Computed values

When MoSiC2 (P3m1) is calculated with GGA-PBEsol, the theoretical density is 5.413 g/cm³, the average distance from each atom to its closest neighbor is 1.912 angstrom, the unit-cell parameter a is 3.092 angstrom, the cell length c is 10.97 angstrom and the mean distance between the molybdenum site and the 4 closest atoms is 2.027 angstrom.
We ran LDA on ScCu2InO4 (P-3m1) ((0001) biaxial strain, ε = -3%) and found that its calculated direct gap E_g,dir is 0.987 eV.
We ran GGA-PBEsol on ErNb (P-6m2) and found that its atomic volume is 21.3 Å^3/atom.
When HfZr2Cr (Pmmm) (-3% biaxial strain in the (010) plane, other dimensions held) is calculated with GGA-PBEsol, the N(E) within ~0.2 eV of E_F is 1.377 states/eV per atom, the ⟨v_F⟩ is 3.538 10⁵ m/s, the spin polarisation in the vicinity of the Fermi level is -18.36 %, the largest on-site spin moment is 2.006 μ_B, the strain energy is 26.35 meV atom⁻¹ and the mean in-plane normal stress in the tension-positive convention is -7.743 GPa.